phosphosilicate glass with one P to eight Si (modelled as Si32P4O74), one N2 molecule, at one cell's bottleneck, in a ring of 6 Si, 1 P and 7 O atoms, centred 1.99 Å from the nearest atom of the undisturbed glass, closest contact N to O 2.55 Å / transition-state theory on r²SCAN+rVV10 (remark: not checked against measurements; the glass is a bond-switching model; uncertain by an order of magnitude or more; a real film may be far more permeable) / log10(P in mol/m/s/Pa) for the given cell, dilute-gas regime, 25 °C: -35.4 / log10(P in mol/m/s/Pa) for the given cell, dilute-gas regime, 200 °C: -27.8 / log10(P in mol/m/s/Pa) for the given cell, dilute-gas regime, 400 °C: -23.9 / log10(P in mol/m/s/Pa) for the given cell, dilute-gas regime, 900 °C: -19.8
oxidation by aqueous peracetic acid (PAA) of the Ge–Ge bond in germanium modeled as a Ge(GeH3)(OH)2–GeH3 cluster, stepwise oxidation mechanism, 3 additional explicit waters, etchant concentration 1 mol/L / ωB97M-V/SMD//B3LYP-D4 (remark: this method missed its lab check; ωB97M-V's barriers for Ge and SiGe are far above those from measured etch rates) / gas-phase electronic contribution to ΔG‡ at 25 °C: 25.8 kJ mol⁻¹ / ΔΔG‡_solv (continuum model, 25 °C): 24.4 kJ mol⁻¹ / ZPE correction to the activation free energy at 25 °C: 6.1 kJ mol⁻¹ / ΔH_therm contribution to ΔG‡(25 °C): -4.2 kJ mol⁻¹ / −TΔ‡S (25 °C): 64.1 kJ mol⁻¹